First-principles data

TaNb2Co9, (0001) film, about 12 Å thick (on the ordered crystal's own axes)
functional: SCAN+rVV10
calculated Eg: 0.00 eV

orthorhombic Ba₂SnBi₂ (Immm, #71), (001) slab, 10.2 Å thick
functional: HISS
calculated Eg: 0.00 eV

orthorhombic BaSn₂Te₃ (Pmc2₁, #26), (110) slab, 8.2 Å thick
functional: HSE06
calculated Eg: 1.50 eV

platinum silicide, (110)-oriented slab, ≈8 Å thick, Si → Al substitution at the outermost Si sites
functional: HSE06
calculated Eg: 0.00 eV

WSeTe (C2/m), sheet, 1 layer
functional: HSE06+D3(BJ)
calculated Eg: 0.00 eV

monoclinic Cu₂CdGeSSe₃ (Cm, #8), (010) slab, 8.0 Å thick
functional: HSE06
calculated Eg: 1.97 eV

rhombohedral LaRh₂NiGa₄ (R3̄m, #166)
functional: HSE06
calculated Eg: 0.00 eV

MAX-phase Hf₂AlC
functional: N12
calculated Eg: 0.00 eV